DFT results

MS1 run on SnSe3 (P21/m), (100)-oriented surface, 16.8 Å film finished: surface energy γ = 0.13 J/m²
PBEsol run on Ru (Fm-3m), (110)-oriented surface, 12.0 Å film finished: surface energy γ = 3.20 J/m²
r²SCAN+rVV10 run on VWMoGe6 (Fmm2), (100)-oriented surface, 7.0 Å film (remark: doubtful: it includes the strain energy of another functional's geometry) finished: surface energy γ = 1.91 J/m²
SG4 run on Ca5AuZn4 (P4/mmm), (110) surface, 7.6 Å film (remark: doubtful: it includes the strain energy of another functional's geometry) finished: surface energy γ = 0.78 J/m²
mBEEF run on YZr4N4 (I4/m), (001) surface, 6.8 Å film (remark: doubtful: it includes the strain energy of another functional's geometry) finished: surface energy γ = 1.29 J/m²
r²SCAN+rVV10 run on Nb2Co (I4/mcm), (101)-oriented surface, 7.7 Å film finished: surface energy γ = 3.02 J/m²
PBEsol+D3 run on cubic Cs2NaAlF6 (Fm-3m), (110)-oriented surface, 9.1 Å film (remark: doubtful: it includes the strain energy of another functional's geometry) finished: surface energy γ = 0.61 J/m²
PET-OMAD-S (machine-learned potential) run on MgTiIrAl (F-43m), (110)-oriented surface, 4.4 Å film finished: surface energy γ = 1.48 J/m²
HSE06 run on IrAl3 (Cmcm), (010)-oriented surface, 9.5 Å film (remark: doubtful: it includes the strain energy of another functional's geometry) finished: surface energy γ = 1.58 J/m²
PBEsol run on Co5Ga6 (Immm), (001) surface, 12.0 Å film finished: surface energy γ = 1.63 J/m²
r²SCAN+SOC run on GeSi3C (R-3m), (11-20)-oriented surface, 5.4 Å film (remark: doubtful: it includes the strain energy of another functional's geometry) finished: surface energy γ = 1.10 J/m²
PBEsol run on Hf2CoGe2 (P4/mbm), (100) surface, 6.2 Å film finished: surface energy γ = 1.93 J/m²
HSE06 run on InNiO3 (Pnma), (001) surface, 7.6 Å film (remark: doubtful: it includes the strain energy of another functional's geometry) finished: surface energy γ = 1.12 J/m²
r²SCAN run on Sc2ZrZn (P4/mmm), (110)-oriented surface, 6.8 Å film finished: surface energy γ = 1.41 J/m²
HSE06 run on ScCuGa2 (Cmcm), (001)-oriented surface, 9.5 Å film (remark: doubtful: it includes the strain energy of another functional's geometry) finished: surface energy γ = 1.67 J/m²
rMS-RPBEl run on MgGa2Al2 (I4/mmm), (100) surface, 8.2 Å film (remark: doubtful: it includes the strain energy of another functional's geometry) finished: surface energy γ = 0.79 J/m²
PET-OMat-S (machine-learned potential) run on MgZnIn (P-6m2), (11-20)-oriented surface, 11.6 Å film finished: surface energy γ = 0.51 J/m²
WC run on LaYS3 (P21/m), (110)-oriented surface, 10.6 Å film (remark: doubtful: it includes the strain energy of another functional's geometry) finished: surface energy γ = 0.75 J/m²
SevenNet-0 (machine-learned potential) run on Bi2CuO4 (I4/mmm), (100)-oriented surface, 3.9 Å film finished: surface energy γ = 0.56 J/m²
MACE-MPA-0 (machine-learned potential) run on Zr4FeGa (P4/mcc), (110)-oriented surface, 13.7 Å film finished: surface energy γ = 1.70 J/m²
PBEsol run on CsI2Br (Pnma), (001)-oriented surface, 4.8 Å film finished: surface energy γ = 0.10 J/m²
HSE06 run on Ti2TaNb8 (C2/m), (001) surface, 12.3 Å film (remark: doubtful: it includes the strain energy of another functional's geometry) finished: surface energy γ = 2.38 J/m²
r²SCAN+rVV10 run on RhNi3 (Pmmn), (100)-oriented surface, 8.2 Å film (remark: doubtful: it includes the strain energy of another functional's geometry) finished: surface energy γ = 2.38 J/m²
HSE06 run on ordered Sr0.5Ca1.5Zn (P4/mmm), (101)-oriented surface, 14.3 Å film (remark: doubtful: it includes the strain energy of another functional's geometry) finished: surface energy γ = 0.66 J/m²
MACE-MPA-0 (machine-learned potential) run on Ta2TiO6 (P42/mnm), (001)-oriented surface, 13.3 Å film finished: surface energy γ = 1.16 J/m²
HSE06 run on Y2Rh2Zn (Immm), (010)-oriented surface, 11.6 Å film (remark: doubtful: it includes the strain energy of another functional's geometry) finished: surface energy γ = 1.45 J/m²
LDA run on NiSiP2 (P3m1), (11-20)-oriented surface, 6.9 Å film (remark: doubtful: it includes the strain energy of another functional's geometry) finished: surface energy γ = 1.14 J/m²
MACE-MPA-0 (machine-learned potential) run on MoPd2 (R-3m), (0001)-oriented surface, 13.4 Å film finished: surface energy γ = 1.22 J/m²
r²SCAN run on LaAuAs (P3m1), (11-20)-oriented surface, 6.6 Å film (remark: doubtful: it includes the strain energy of another functional's geometry) finished: surface energy γ = 0.87 J/m²
MACE-MPA-0 (machine-learned potential) run on MgPt5Al2 (I4/mmm), (100)-oriented surface, 4.0 Å film finished: surface energy γ = 1.51 J/m²
HSE06 run on SrCu2SiS4 (I-42m), (100)-oriented surface, 6.1 Å film finished: surface energy γ = 0.34 J/m²
PBEsol run on PtPdAgB (R3m), (11-20)-oriented surface, 6.1 Å film finished: surface energy γ = 1.53 J/m²